Simulation summary

Calculations on cubic C1 Rh6 Sc2 (No. 225) with r2SCAN meta-GGA yield an unscreened Drude ħω_p of 5.15 eV, a first (lowest) plasmon energy of 9.86 eV, a solar absorptance at zero transmittance of 41 %, a visible light transmission (VLT) through a 10 nm film of 18 % and an average interband ε₂ between 800 and 2500 nm of 35.
Calculations on δ-Ni$_{3}$Sb with r2SCAN meta-GGA yield an unscreened Drude ħω_p of 5.06 eV, a minimum unscreened ħω_p over polarizations of 4.26 eV, a first (lowest) plasmon energy of 19.02 eV, a −Re(ε)/Im(ε) at a wavelength of 633 nm of 0.35, a solar absorptance at zero transmittance of 42 % and a visible light transmission (VLT) through a 10 nm film of 37 %.
With r2SCAN meta-GGA, we obtain for monoclinic Ge1 Ir2 Y2 (No. 15) an unscreened Drude ħω_p of 2.75 eV, a minimum unscreened ħω_p over polarizations of 2.29 eV, a first (lowest) plasmon energy of 14.44 eV, a solar absorptance at zero transmittance of 48 %, a visible light transmission (VLT) through a 10 nm film of 32 % and a width of the photon-energy range with hyperbolic dispersion of 0.00 eV.
With r²SCAN+rVV10, we obtain for tetragonal Ba1 O1 Sb2 Sc2 (No. 123) an unscreened Drude ħω_p of 1.89 eV, a minimum unscreened ħω_p over polarizations of 1.47 eV, a first (lowest) plasmon energy of 12.03 eV, a solar absorptance at zero transmittance of 64 %, a visible light transmission (VLT) through a 10 nm film of 42 % and a width of the photon-energy range with hyperbolic dispersion of 0.00 eV.
With r2SCAN meta-GGA, we obtain for tetragonal Ag1 La2 Rh3 Sn4 (No. 115) an unscreened Drude ħω_p of 4.02 eV, a minimum unscreened ħω_p over polarizations of 2.85 eV, a first (lowest) plasmon energy of 13.42 eV, a −Re(ε)/Im(ε) at a wavelength of 633 nm of 0.09, a solar absorptance at zero transmittance of 42 % and a visible light transmission (VLT) through a 10 nm film of 37 %.
With r2SCAN meta-GGA, we obtain for tetragonal Al1 Ir4 La2 Si3 (No. 115) an unscreened Drude ħω_p of 3.90 eV, a minimum unscreened ħω_p over polarizations of 2.81 eV, a first (lowest) plasmon energy of 16.35 eV, a solar absorptance at zero transmittance of 46 %, a visible light transmission (VLT) through a 10 nm film of 30 % and a width of the photon-energy range with hyperbolic dispersion of 0.00 eV.
Calculations on TaIr2Pd (P4/mmm) with r2SCAN meta-GGA yield an unscreened Drude ħω_p of 4.73 eV, a minimum unscreened ħω_p over polarizations of 4.53 eV, a solar absorptance at zero transmittance of 41 %, a visible light transmission (VLT) through a 10 nm film of 10 %, a width of the photon-energy range with hyperbolic dispersion of 0.00 eV and an average interband ε₂ between 800 and 2500 nm of 29.
With r2SCAN meta-GGA, we obtain for orthorhombic Ag2 Ca1 (No. 74) an unscreened Drude ħω_p of 5.25 eV, a minimum unscreened ħω_p over polarizations of 4.75 eV, a first (lowest) plasmon energy of 8.53 eV, a −Re(ε)/Im(ε) at a wavelength of 633 nm of 0.96, a solar absorptance at zero transmittance of 28 % and a visible light transmission (VLT) through a 10 nm film of 35 %.
With r2SCAN meta-GGA, we obtain for rhombohedral Ba3 In7 Mg2 (No. 166) an unscreened Drude ħω_p of 4.36 eV, a minimum unscreened ħω_p over polarizations of 3.83 eV, a first (lowest) plasmon energy of 10.41 eV, a −Re(ε)/Im(ε) at a wavelength of 633 nm of 0.51, a solar absorptance at zero transmittance of 32 % and a visible light transmission (VLT) through a 10 nm film of 22 %.
With r2SCAN meta-GGA, we obtain for monoclinic Nb2 V3 W2 (No. 12) an unscreened Drude ħω_p of 5.22 eV, a minimum unscreened ħω_p over polarizations of 4.81 eV, a first (lowest) plasmon energy of 10.72 eV, a −Re(ε)/Im(ε) at a wavelength of 633 nm of 0.13, a solar absorptance at zero transmittance of 33 % and a visible light transmission (VLT) through a 10 nm film of 17 %.
Calculations on MgPd12Al3 (P4/mmm) with r2SCAN meta-GGA yield an unscreened Drude ħω_p of 4.85 eV, a minimum unscreened ħω_p over polarizations of 4.38 eV, a −Re(ε)/Im(ε) at a wavelength of 633 nm of 0.09, a solar absorptance at zero transmittance of 35 %, a visible light transmission (VLT) through a 10 nm film of 18 % and a width of the photon-energy range with hyperbolic dispersion of 0.00 eV.
With r2SCAN meta-GGA, we obtain for VMnFe2 (P4/mmm) an unscreened Drude ħω_p of 4.33 eV, a minimum unscreened ħω_p over polarizations of 4.24 eV, a first (lowest) plasmon energy of 12.83 eV, a solar absorptance at zero transmittance of 39 %, a visible light transmission (VLT) through a 10 nm film of 15 % and a width of the photon-energy range with hyperbolic dispersion of 0.00 eV.
Calculations on MnCoCuGa (F-43m) with r2SCAN meta-GGA yield an unscreened Drude ħω_p of 6.64 eV, a first (lowest) plasmon energy of 15.03 eV, a −Re(ε)/Im(ε) at a wavelength of 633 nm of 0.30, a solar absorptance at zero transmittance of 39 %, a visible light transmission (VLT) through a 10 nm film of 35 % and an average interband ε₂ between 800 and 2500 nm of 14.
With r²SCAN+rVV10, we obtain for rhombohedral Ag3 Se3 Sr1 (No. 148) an unscreened Drude ħω_p of 2.21 eV, a minimum unscreened ħω_p over polarizations of 2.09 eV, a first (lowest) plasmon energy of 1.48 eV, a photon-energy span of the clear window above the plasmon of 0.00 eV, a solar absorptance at zero transmittance of 71 % and a visible light transmission (VLT) through a 10 nm film of 94 %.
Calculations on tetragonal Au1 C1 Cr1 Sc2 (No. 123) with r2SCAN meta-GGA yield an unscreened Drude ħω_p of 3.69 eV, a minimum unscreened ħω_p over polarizations of 3.14 eV, a first (lowest) plasmon energy of 13.73 eV, a solar absorptance at zero transmittance of 51 %, a visible light transmission (VLT) through a 10 nm film of 34 % and a width of the photon-energy range with hyperbolic dispersion of 0.00 eV.
With r2SCAN meta-GGA, we obtain for tetragonal B1 Rh3 Sn1 (No. 140) an unscreened Drude ħω_p of 2.24 eV, a minimum unscreened ħω_p over polarizations of 1.70 eV, a first (lowest) plasmon energy of 15.61 eV, a solar absorptance at zero transmittance of 47 %, a visible light transmission (VLT) through a 10 nm film of 25 % and a width of the photon-energy range with hyperbolic dispersion of 0.00 eV.